Task: estimate the r2SCAN+rVV10 result for orthorhombic Sn$_2$Te$_3$ (space group No. 62).
Answer: occupied Te 5p band center relative to the valence band maximum -3.11 eV

Task: estimate the r2SCAN+rVV10 result for CsGaCl4 (space group Pnma).
Answer: occupied Cl 3p band center relative to the valence band maximum -1.02 eV

Task: estimate the r2SCAN+U+rVV10 result for orthorhombic Tl$_2$VBr$_5$ (space group No. 63).
Answer: occupied Br 4p band center relative to the valence band maximum -1.95 eV

Q: What does r2SCAN+rVV10 give for monoclinic Sr$_2$SiTe$_2$S$_2$ (space group No. 11)?
A: The occupied S 3p band center relative to the valence band maximum is -3.14 eV.

Q: What does r2SCAN+rVV10 give for monoclinic Na$_2$TlOsBr$_8$ (space group No. 10)?
A: The occupied Br 4p band center relative to the valence band maximum is -2.90 eV.

Task: estimate the r2SCAN+rVV10 result for monoclinic Cu$_3$Ga$_3$Te$_4$Se$_2$ (space group No. 5).
Answer: occupied Te 5s band center relative to the valence band maximum -11.84 eV, Te 5p orbital occupancy per atom 4.4, occupied Te 5p band center relative to the valence band maximum -3.38 eV, Se 4p orbital occupancy per atom 4.6 and occupied Se 4p band center relative to the valence band maximum -3.99 eV

Task: estimate the r2SCAN result for monoclinic ZnSiAsP (space group No. 9).
Answer: occupied As 4p band center relative to the valence band maximum -2.97 eV, P 3p orbital occupancy per atom 4.1 and occupied P 3p band center relative to the valence band maximum -3.39 eV

Task: estimate the r2SCAN+rVV10 result for orthorhombic Ba$_3$SnTeS$_4$ (space group No. 63).
Answer: occupied Te 5s band center relative to the valence band maximum -8.98 eV, Te 5p orbital occupancy per atom 5.4, occupied Te 5p band center relative to the valence band maximum -0.56 eV, S 3p orbital occupancy per atom 5.1 and occupied S 3p band center relative to the valence band maximum -2.14 eV

Task: estimate the r2SCAN+rVV10 result for monoclinic RbVPS$_5$ (space group No. 12).
Answer: occupied S 3p band center relative to the valence band maximum -3.03 eV

Task: estimate the r2SCAN+rVV10 result for Cs2KSmCl6 (space group Fm-3m).
Answer: occupied Cl 3p band center relative to the valence band maximum -0.79 eV

Task: estimate the r2SCAN+rVV10 result for triclinic RbSnSeS$_2$ (space group No. 2).
Answer: occupied Se 4p band center relative to the valence band maximum -2.42 eV, S 3p orbital occupancy per atom 4.8 and occupied S 3p band center relative to the valence band maximum -1.98 eV

Task: estimate the r2SCAN+rVV10 result for monoclinic K$_2$ThSe$_3$ (space group No. 12).
Answer: occupied Se 4p band center relative to the valence band maximum -0.92 eV

Task: estimate the r2SCAN+rVV10 result for monoclinic LiTlZnTe$_2$ (space group No. 12).
Answer: occupied Te 5s band center relative to the valence band maximum -10.67 eV, Te 5p orbital occupancy per atom 4.9 and occupied Te 5p band center relative to the valence band maximum -1.93 eV

Task: estimate the r2SCAN+rVV10 result for CsRbGeTeS2 (space group C2/m).
Answer: occupied S 3p band center relative to the valence band maximum -2.10 eV

Q: What does r2SCAN+rVV10 give for rhombohedral Sn$_7$TeBr$_{12}$ (space group No. 148)?
A: The occupied Te 5p band center relative to the valence band maximum is -2.30 eV, the Br 4p orbital occupancy per atom is 5.3 and the occupied Br 4p band center relative to the valence band maximum is -2.76 eV.

Task: estimate the r2SCAN result for triclinic La$_6$RhGe$_2$S$_{14}$ (space group No. 1).
Answer: occupied Ge 4s band center relative to the valence band maximum -10.96 eV, Ge 4p orbital occupancy per atom 2.1, S 3p orbital occupancy per atom 4.6 and occupied S 3p band center relative to the valence band maximum -3.18 eV

Q: What does r2SCAN+rVV10 give for monoclinic PaSBr$_3$ (space group No. 12)?
A: The occupied Br 4p band center relative to the valence band maximum is -1.97 eV.

Task: estimate the r2SCAN result for orthorhombic LaRhSe$_3$ (space group No. 62).
Answer: occupied Se 4p band center relative to the valence band maximum -3.42 eV

Task: estimate the r2SCAN+rVV10 result for tetragonal KInBrCl (space group No. 99).
Answer: occupied Br 4p band center relative to the valence band maximum -3.45 eV, Cl 3p orbital occupancy per atom 5.6 and occupied Cl 3p band center relative to the valence band maximum -3.54 eV

Task: estimate the r2SCAN+rVV10 result for NaAuThSe3 (space group Cmcm).
Answer: occupied Se 4p band center relative to the valence band maximum -2.38 eV

Task: estimate the r2SCAN+rVV10 result for triclinic Cs$_2$Li$_2$SiTe$_4$ (space group No. 2).
Answer: occupied Te 5p band center relative to the valence band maximum -1.48 eV

Task: estimate the r2SCAN+rVV10 result for orthorhombic Cs$_2$Cu$_2$HfSe$_4$ (space group No. 21).
Answer: occupied Se 4p band center relative to the valence band maximum -2.50 eV

Q: What does r2SCAN+rVV10 give for rubidium lithium cerium selenide (Rb2Li2CeSe4) (space group C2/m)?
A: The occupied Se 4p band center relative to the valence band maximum is -1.15 eV.

Task: estimate the r2SCAN result for KNiPaS3 (space group Cmcm).
Answer: occupied Pa 5f band center relative to the valence band maximum -1.85 eV, S 3p orbital occupancy per atom 4.5 and occupied S 3p band center relative to the valence band maximum -3.83 eV